α-cristobalite SiO2(101) with 4.9 single silanols per nm², C atom (in a molecule with no bond to the surface; bonded to 2 C and Si) of intact adsorbed SiPh(OMe)3, coverage 0.61 per nm² by PBEsol ΔSCF on r²SCAN+rVV10 geometries (remark: not checked against measurements) => core-level C 1s binding-energy shift (relative to C bonded to 2 C and Si in gaseous SiPh(OMe)3) 0.74 eV
one CO molecule on free-standing monolayer h-BN with a triangular nine-atom hole (six B and three N) whose 9 rim atoms each carry one H by rev-vdW-DF2 on r²SCAN+rVV10 geometries (remark: r2SCAN+rVV10 missed its lab check on the few such cases measured; partly strain, at r2SCAN+rVV10's lattice constant) => energy relative to the free gas (at the transition state for passing through) 0.024 eV, barrier to pass through the sheet from its deepest physisorption well 0.20 eV, barrier from its well within the opening to the highest point of its way through 0.202 eV
amorphous In-Zn oxide (In:Zn = 2:1) by G0W0 from r²SCAN (remark: a learned potential made the glass; larger cells give narrower gaps) => computed gap with tail states 2.17 eV
S substituting for Rh at the Σ3 (111)[1-10] symmetric tilt grain boundary in CsCl-type RhAl, substituting on the most open Rh site, one solute atom per 0.61 nm² by r2SCAN (remark: not checked against measurements; the solute relaxes over 1 Å off that site) => segregation energy from a substitutional site in bulk RhAl (negative if bound) -1.67 eV
a-InGaZnO4 cooled at a rate of 3 × 10¹² K/s, O atom (bonded to 1 In and 2 Ga; 2.97 Å from the defect) at interstitial H (charge -1; as a hydroxyl; nearest metals Ga at 2.4 Å, Ga at 2.4 Å, Zn at 2.5 Å, In at 3.1 Å and In at 3.2 Å) by r2SCAN (remark: such values missed their lab check; a learned potential made the glass; metals trap two of the electrons, and in HSE06 such forms are almost never as stable as charge +1; includes a lasting rearrangement of the glass) => quadrupole coupling C_Q of ¹⁷O 6.00 MHz, field-gradient asymmetry η 0.32
abstraction HfCl4(g) + CH3(g) → HfCl3(g) + CH3Cl(g) by ωB97X-D3(BJ) => Hf-Cl distance (reacting bond in the first reactant) 2.31 Å, Hf-Cl Mayer bond order (reacting bond in the first reactant) 1.17, Hirshfeld charge on the Hf in the first reactant 0.66 e
amorphous oxide with a metal composition of In:Ga:Zn = 3:1:2, O atom (bonded to 1 In, 1 Ga and 2 Zn; 3.12 Å from the defect) at an O vacancy holding two H (charge 0; as two H on metals; the missing O was bonded to 1 In, 1 Ga and 2 Zn; nearest metals Zn at 1.9 Å, Ga at 1.9 Å, Zn at 2.2 Å, In at 2.8 Å and Ga at 3.4 Å) by r2SCAN (remark: such values missed their lab check; a learned potential made the glass) => quadrupole coupling C_Q of ¹⁷O -2.62 MHz, field-gradient asymmetry η 0.49
amorphous oxide with a metal composition of In:Ga:Zn = 4:2:3, O atom (neighbours Zn at 1.94 Å (which has 4 O), Zn at 2.00 Å (5 O), Zn at 2.01 Å (5 O), In at 2.13 Å (5 O); 3.88 Å from the defect) at interstitial H (charge -1; as H on metal; nearest metals In at 1.7 Å, In at 2.1 Å, Zn at 2.9 Å, Ga at 3.0 Å and In at 3.1 Å) by HSE06 ΔSCF on r²SCAN geometries (remark: not checked against measurements; a learned potential made the glass; usually not the lowest form at this charge; without the cell's charged background, about 0.2 eV higher per unit of positive charge) => core-level O 1s binding-energy shift (relative to its element's mean in the defect-free film) -0.76 eV
hexagonal osmium (P63/mmc, no. 194), Mo diffusion by exchange with a vacancy, substitutional on the Os site, paired with V_Os by RPBE on r²SCAN geometries (remark: not checked against measurements) => migration barrier (within the (001) plane) 2.98 eV, upper bound on the migration barrier (in all three dimensions) 3.13 eV, solute-vacancy binding energy (positive if they attract) -0.01 eV
chlorine-terminated Si(110) surface, reaction PH3(g) + Cl* → PH2* + HCl(g) (exchange with a surface group; the two bonds swap partners) at a surface Si atom, 1.25 nm² surface cell by ωB97M-V//r²SCAN+rVV10 with a CCSD(T) cluster correction (remark: not checked against measurements; includes the strain of a crowded layer) => activation barrier (from the adsorbed state) 3.43 eV, transition-state energy (relative to the separated reactants) 3.23 eV, reverse barrier (from the adsorbed products) 2.97 eV, overall barrier (largest rise from any state to a later one, desorption included) 3.43 eV
perovskite SrZrO3 with 6 Ca for Sr in 8 formula units, one quasi-random cell, stress-free, space group P21/m by r²SCAN+rVV10 (remark: not checked against measurements) => share of O in the valence band edge 0.95, share of Zr in the conduction band edge 0.85, share of O in the conduction band edge 0.08
adsorption system of CF4 on hydroxylated TiO2(001) (anatase), 4.7 terminal OH nm^-2, adsorbed as the whole molecule, 0.78 per square nanometre by HSE06-D3//r²SCAN+rVV10 (remark: not checked against measurements; the real surface's reconstruction is left out) => adsorption energy (negative if bound) -0.21 eV
gaseous W(N2)⁻, anion of: (dinitrogen)tungsten by ωB97M-V//ωB97X-D3(BJ) (remark: a ground state's spin is unsure; spin-contaminated) => ground-state spin multiplicity 4
t-ZrO2:Mg (P42/nmc) with 6.25% Mg on the cation sublattice and 3.12% charge-compensating V_O on the O sublattice, lattice-matched to the polar phase's (111) plane under -2% biaxial strain, own minimum-energy orientation, cation disorder from a single Zr30Mg2O62 SQS by r²SCAN+rVV10 => density 5.928 g/cm³, effective polar phonon frequency 247 cm-1
HfO2 in the polar orthorhombic Pca2_1 structure with Gd replacing 6.25% and Sc replacing 6.25% of the cations, charge-balanced by vacancies on 3.12% of the O sites, σ = 0, Hf28Gd2Sc2O62 SQS (one configuration), homogeneous P reversal through P4_2/nmc by r2SCAN (remark: the same calculation in r2SCAN+rVV10 missed its lab check; real films switch at far lower fields) => intrinsic coercive field from the path's steepest slope (forward) 10.4 MV/cm, intrinsic coercive field from the path's steepest slope (backward) 8.0 MV/cm
gas-phase reaction ZnCl(NHMe) → ZnHCl + HN=CH2 by transition-state theory on PBE0-D3(BJ) (remark: not checked against measurements) => log10 of the high-pressure rate constant in s⁻¹ (200 °C) -7.7, log10 of the high-pressure rate constant in s⁻¹ (300 °C) -4.1, log10 of the high-pressure rate constant in s⁻¹ (400 °C) -1.6
gaseous ZrCl2(NMe2)2, name: dichlorobis(dimethylamido)zirconium by ωB97M-V without VV10//ωB97X-D3(BJ) (remark: not checked against measurements) => mean static electronic polarizability 21.0 Å³
bare Ru(0001), reaction [C2H5S]* + Ru(EtCp)2 → EtCp* + [C2H5S]Ru(EtCp) (Ru(EtCp)2 = bis(ethylcyclopentadienyl)ruthenium) at a full inhibitor layer of ethanethiol (bound by EtSH → C2H5S* + ½ H2; 6.3 per nm²), less one molecule per cell,, 1.57 nm² cell, gas at 10 Pa by transition-state theory on optB88-vdW//r²SCAN+rVV10 (remark: not checked against measurements; from a constrained structure, not a true saddle; the final products' energy is unknown; with estimated vibrations) => log10 of the net rate per site in s⁻¹, ignoring competing reactions (150 °C) -51.4, log10 of the net rate per site in s⁻¹, ignoring competing reactions (250 °C) -41.9, log10 of the net rate per site in s⁻¹, ignoring competing reactions (350 °C) -35.4
cyclo[CH(CH3)CH2CH2CH2CH2] adsorbed on Sc/Si-terminated ScSi(010) (axes c < a < b) by detailed balance with unit sticking on r²SCAN+rVV10//rev-vdW-DF2 (remark: the same calculation in rev-vdW-DF2 missed its lab check on binding energies) => log10 of the desorption rate constant in s⁻¹ (200 °C) 10.1, log10 of the desorption rate constant in s⁻¹ (300 °C) 11.3, log10 of the desorption rate constant in s⁻¹ (400 °C) 12.1
4H-SiC(0001) surface with each topmost Si atom terminated by one H atom, etch step (*C)SiH3 + H(g) → *C• + SiH4(g) (H• breaking the last Si-C back bond, from the Si side; once the site has reacted with 2 H2), 0.98 nm² surface cell by RPBE//r²SCAN+rVV10 (remark: not checked against measurements; on the hexagonally stacked one of this polytype's two terraces) => adsorption energy before reaction (negative if bound) 0.06 eV
tetragonal Os-Al compound Os2Al3 (I4/mmm, no. 139), Os_Al–V_Al defect complex by RPBE (remark: the same calculation in r2SCAN missed its lab check on diffusion in compounds; its lowest form is Os vacancy plus 2 × Os on Al's site; a lower path may exist; uses lower magnetic states in which it wasn't relaxed) => migration barrier (along c) 2.87 eV, activation energy of diffusion, formation plus migration (along c, stoichiometric crystal at 300 °C) 5.57 eV, migration barrier counted from the lowest metastable state on its path (along c) 2.22 eV, saddle-point energy relative to the unreconstructed defect (along c) 2.21 eV
gaseous HfF3Cl, name: chlorotrifluorohafnium by ωB97M-V//ωB97X-D3(BJ) => change in the cation's energy on relaxing from the neutral's geometry -0.58 eV
dissociative ionization of gaseous PHCl into PH + Cl⁺ + 2 e⁻ by electron impact by PBE0-D3(BJ)//ωB97X-D3(BJ) (remark: not checked against measurements) => thermochemical threshold energy at 0 K 16.35 eV
Ga vacancy near the amorphous HfO2/amorphous InGa3Zn2O8 interface, within non-crystalline InGa3Zn2O8, 3.0 Å from interface no. 1 by HISS (remark: one site in one model; a metastable level in HSE06; includes a wider rearrangement of the stack; the same calculation in HSE06 missed its lab check) => transition level above valence band of amorphous InGa3Zn2O8 (-1/-3) 2.58 eV
Σ3 [1-10] asymmetric tilt grain boundary with boundary planes (44-5) and (-2-27) in bcc Mo by RPBE (remark: the same calculation in r2SCAN missed its lab check) => grain boundary energy 0.832 J/m²
bare Cu(111), HfCl4 adsorbed on a full inhibitor layer of butylamine (bound by BuNH2 → C4H10N* + ½ H2; 6.1 per nm²), less one molecule per cell,, 1.48 nm² cell by rev-vdW-DF2//r²SCAN+rVV10 (remark: not checked against measurements; the adsorbed precursor has a lower state, perhaps behind a barrier) => molecular adsorption energy (negative if bound) -0.43 eV
gas-phase reaction AlH3(NMe3) + H2O → AlH2(OH)(NMe3) + H2 by PBE0-D3(BJ) (remark: not checked against measurements; the barrier from the reactants' complex may be much higher) => activation enthalpy at 298 K (one step, from separated reactants) 21.8 kJ/mol, activation entropy at 298 K and 1 bar (one step, from separated reactants) -141 J/(mol K)
HfO2:(La,F) in the polar Pca2₁ phase, 3.12% cation-site La and 1.56% anion-site F, fully relaxed, single Hf31LaO63F SQS by PBEsol (remark: not checked against measurements) => mean optical permittivity 5.10
gaseous CoF2, N2 bath gas at 100 Pa, reactant at 10 Pa by unimolecular rate theory on PBE0-D3(BJ) (remark: the same calculation in ωB97M-V missed its lab check on main-group rates) => log10 of an upper bound on the total one-step unimolecular decomposition rate in s⁻¹ (100 °C) -60.9, log10 of an upper bound on the total one-step unimolecular decomposition rate in s⁻¹ (200 °C) -45.7, log10 of an upper bound on the total one-step unimolecular decomposition rate in s⁻¹ (300 °C) -35.9, log10 of an upper bound on the total one-step unimolecular decomposition rate in s⁻¹ (400 °C) -29.0
AlH2[MeC(NMe)2] on CoAl(110) with Al/Co termination, Me-amd: N,N'-dimethylacetamidinate by detailed balance with unit sticking on r²SCAN+rVV10//rev-vdW-DF2 (remark: the same calculation in rev-vdW-DF2 missed its lab check on binding energies; the slab's lower magnetic state isn't used) => log10 of the desorption rate constant in s⁻¹ (200 °C) -27.0, log10 of the desorption rate constant in s⁻¹ (300 °C) -19.3, log10 of the desorption rate constant in s⁻¹ (400 °C) -13.9
a free-standing (100) film of 8 cation layers cut from tetragonal (P42/nmc) HfO2, indexed on a 3.6 × 3.6 × 5.2 Å cell, with 5 H2O taken up on each face per 37 Å² cell by one-shot HSE06 on r²SCAN+rVV10 orbitals and geometries (remark: not checked against measurements) => energy of the crystal that it was cut from relative to the bulk monoclinic (P21/c) phase 155.5 meV per cation
cubic gallium arsenide, Cl substitutional on As, neutral, Cl relaxed off-center, defect concentration 1 × 10²⁰ cm⁻³ by r²SCAN + T-matrix and Boltzmann transport (remark: this method missed its lab check; rough, as an atom is too loosely held to be harmonic) => mean phonon-defect scattering rate from the mass change alone (0.5 THz) 0.0034 ns⁻¹, mean phonon-defect scattering rate from the mass change alone (1 THz) 0.060 ns⁻¹, mean phonon-defect scattering rate from the mass change alone (1.5 THz) 0.38 ns⁻¹, mean phonon-defect scattering rate from the mass change alone (2 THz) 2.2 ns⁻¹, mean phonon-defect scattering rate from the mass change alone (3 THz) 8.2 ns⁻¹, mean phonon-defect scattering rate from the mass change alone (4 THz) 2.7 ns⁻¹